First-principles data

With B2GP-PLYP-D3(BJ)//ωB97X-D3(BJ), we obtain for the gas-phase dissociative ionization e⁻ + Ta(NtBu)H2 → Ta(NtBu)H + H⁺ + 2 e⁻ (remark: not checked against measurements; a ground state's spin is unsure; lacks the spin-orbit correction) a thermodynamic threshold (T = 0 K) of 16.87 eV.

With ωB97M-V with measured sublimation enthalpies, we obtain for the reaction Ir(acac)3(g) + 5/8 chd(g) → Ir(s) + 9/8 C6H6(g) + 29/8 CH3CHO(g) + 19/8 CH2CO(g) (acac: acetylacetonate, chd: 1,3-cyclohexadiene) (remark: this method missed its lab check) a ΔH(298 K) of reaction of 3.74 eV.

Calculations on interstitial H near the SiO2/Si0.5Ge0.5(001) interface, with Si0.5Ge0.5 strained to match Si (8.4 Å deep in Si0.5Ge0.5 (interface 1), coordination 1 Ge + 1 Si in charge state +1, 1 Si in charge state -1) with HISS (remark: one site in one model; shallow levels aren't counted) yield an energetically favoured charge state with E_F at the top of the Si0.5Ge0.5 valence band of 1 e and a favored charge state under n-type-limit conditions, E_F = E_C of Si0.5Ge0.5 of -1 e.

Calculations on the reaction Si4H10(g) → Si2H5* + Si2H5* (dissociative adsorption) at the two atoms of one dimer (bare Si and bare Si) on otherwise H-passivated Si(001)-2×1 surface (2.36 nm² simulation cell) with RPBE//r2SCAN+rVV10 (remark: not checked against measurements) yield an E_ads before reaction (negative = bound) of 0.33 eV and a product energy referenced to the separated reactants of -1.57 eV.

With HSE06-D3(BJ)//r2SCAN+rVV10, we obtain for the reaction [C4H7O2]* + MoO2Cl2 → Cl* + [C4H7O2]MoO2Cl at a full inhibitor layer of butanoic acid (bound by nPrCOOH + NH2* → C4H7O2* + NH3; 4.3 per nm²), less one molecule per cell, on NH2/NH-terminated amorphous Si3N4 (4.3 NH2/nm², 4.3 NH/nm²) (1.16 nm² periodic slab model) (remark: not checked against measurements; an unconfirmed saddle; its edge-sharing tetrahedra may be unusually reactive; one patch of a glass that a learned potential made; the slab has a lower form) a transition-state energy referenced to the reactants at infinite separation of 0.74 eV and an E_TS − E_IS, with the adsorbed state as initial state (IS) of 1.62 eV.

With r²SCAN, we obtain for cobalt disilicide (3 1 1) (Fm-3m) (fluorite-type structure, 16.0 Å slab, relaxed in the 1×1 cell, cut between atomic planes 0.40 Å apart, with Co outermost on one side and Si on the other, on the side cut with Co outermost, for the Co atom 1.24 Å below the outermost atom) (remark: may be of another magnetic state; r2SCAN probably overstates the clean faces' magnetism) a z − z_bulk (z along the outward surface normal) of 0.00 angstrom, a magnitude of the lateral shift from the unrelaxed bulk position of 0.05 angstrom, a partial charge from Bader analysis of -0.94 e and a minimum Co-Si distance of 2.277 angstrom.

Calculations on a Si dangling bond (three O back bonds) near the interface of SiO2 with the polar faces of 4H-SiC (4.6 Å into the amorphous SiO2 from interface 1, the Si face, (0001), of 4H-SiC against SiO2, total charge 0, reaction: Si• + HF → Si-F + H) with HISS (remark: one path at one site in one model; the released atom ends up bonded, not free; an end point may not be fully relaxed; not checked against measurements) yield an energy of the final state with respect to the neutral dangling bond plus free HF of -3.58 eV and a total-energy change from separated reactants to separated products of -1.09 eV.

Calculations on Al solute at the CSL-matched Cu(111)‖Mo(110) interface (Γ = 1/1.11 atoms/nm², 10:8 interface supercell, twisted by 5.3°, Mo lattice strained 0.3% and -1.7%) with RPBE (remark: the same calculation in r2SCAN missed its lab check; an idealized interface, with no sites tried inside the Mo; the conductor would break within itself first) yield a change in Griffith work of interfacial separation per solute atom (Rice-Wang, negative if embrittling), solute on the copper fracture surface of 0.20 eV.

Calculations on O_Cl in free-standing monolayer β-ZrNCl with HSE (remark: a charge is only barely stable; such values missed their lab check) yield an E(2+/+) - E_VBM of 0.09 eV, an E_CBM - E(2+/+) of 2.80 eV and an ε(+2/+1) − E_vac of -7.34 eV.

Calculations on the gas-phase reaction Mo(CO)5(OH2) → Mo(CO)4(OH2) + CO with ωB97M(2)//PBE0-D3(BJ) (remark: this method missed its lab check) yield a bond dissociation enthalpy (BDE) at 298 K of 141.3 kJ mol⁻¹.

With RPBE//rev-vdW-DF2, we obtain for AlHI(ads) → AlH(ads) + I(ads) on CoAl(110) with mixed Al/Co termination (remark: this method puts whole depositions too far uphill) a ΔE of reaction with adsorbates at infinite separation of 0.19 eV.

Calculations on Te_O in monoclinic zirconium oxide (P21/c) (3-fold Zr-coordinated O site, mean distance 2.09 Å, total magnetic moment 0 μB for q = +2 and 1 μB for q = +1, metastable configuration for q = +1) with HSE (remark: it has rearranged away from the named sites; one charge is never the lowest (negative U)) yield an E(2+/+) - E_VBM of 3.38 eV and an E_CBM - E(2+/+) of 1.91 eV.

Calculations on the reaction O-H* + BCl3 → O-BCl2* + HCl on a-Al2O3 with an OH site density of 7.2 sites/nm² (supercell area 1.11 nm², p_gas = 10 Pa) with transition-state theory on ωB97M-V//r2SCAN+rVV10 (remark: r2SCAN+rVV10 missed its lab check on sticking probabilities; a lower path may exist; includes a surface proton's move; one patch of a glass that a learned potential made; other bonds change too; the saddle may be that of another motion; the slab has a lower form; with estimated vibrations) yield a base-10 logarithm of the per-site net rate in s⁻¹ at 150 °C, assuming no competing reactions of 4.3, a base-10 logarithm of the per-site net rate in s⁻¹ at 250 °C, assuming no competing reactions of 4.3, a base-10 logarithm of the per-site net rate in s⁻¹ at 350 °C, assuming no competing reactions of 4.3 and a base-10 logarithm of the per-site net rate in s⁻¹ at 450 °C, assuming no competing reactions of 4.3.

With HSE06 (relaxed in HSE06), we obtain for N on O's site in amorphous InGaZnO4 of low density (4.75 g/cm³) (at an O site originally bonded to Ga at 1.83 Å, Ga at 1.85 Å, Zn at 1.90 Å) (remark: a learned potential made the glass; not checked against measurements, and a related check on crystals missed; one site in one model) a ΔE for filling V_O with ½N2 (q = 0 → -1, E_F = E_CBM, negative if favorable) of 0.61 eV and a ΔE for filling V_O with ½N2 (q = +2 → -1, E_F = E_CBM, negative if favorable) of -0.18 eV.

Calculations on hcp-Ru symmetric tilt GB, GB plane (40-45), tilt axis [1-210] with GGA-PBEsol (remark: not checked against measurements) yield an ideal work of separation of 5.21 J/m^2.

Calculations on an isolated 2.32 nm thick (110) slab of rhodium aluminide (Pm-3m) (11-monolayer film, J ∥ [1-10], 300 K) with PBEsol + non-self-consistent spin-orbit coupling on rescaled r2SCAN geometries (remark: not checked against measurements) yield a ballistic conductance divided by width (G_b/W) of 10.4 G₀/nm, a ballistic conductance normalised to cross-sectional area of 0.348 ×10¹⁵ S/m², a ratio of ballistic conductance per cross-sectional area to that of the bulk of 0.824 and a ratio of electrical conductivity to that of the bulk for a common constant relaxation time of 0.709.